DFT-PBEsol gives a Ta substitutional on Nb (Ta_Nb) in tetragonal Mo6NbV in P4/mmm (substitution level 1/4) a density of states N(E) averaged over approximately E_F ± 0.4 eV of 0.546 states/eV per atom.

DFT-PBEsol gives the neutral Pt self-interstitial (Pt_i) in trigonal F9PdPt2 in P321 (simulation box of 36 atoms) (remark: doubtful: a missing or small moment may come from starting with too little spin, or none) a density of states N(E) averaged over approximately E_F ± 0.4 eV of 0.385 states/eV per atom.

DFT (LDA) predicts that hexagonal As3Mo2 in P-6m2 has a density of states N(E) averaged over approximately E_F ± 0.4 eV of 0.302 states/eV per atom.

hybrid DFT (HSE06) predicts that Al substituting for B in SrPt2B in P3212 (1 in 9) has a density of states N(E) averaged over approximately E_F ± 0.4 eV of 0.307 states/eV per atom.